- FeHf2ZrN5 (space group #63): DFT-r2SCAN cell volume per atom 11.4 Å³ per atom